1. V9Fe3Ga4 [No. 6]: PBE total magnetic moment per atom 0.0 μ_B/atom